ωB97X-D3(BJ) gives the protonolysis reaction AlF3(g) + CH3SH(g) → Al(CH3S)F2(g) + HF(g) a Al-S distance (new bond in the first product) of 2.14 Å, a Al-S Mayer bond order (new bond in the first product) of 1.30, a Hirshfeld charge on the Al in the first product of 0.68 e, a H-F distance (new bond in the second product) of 0.93 Å and a H-F Mayer bond order (new bond in the second product) of 0.97.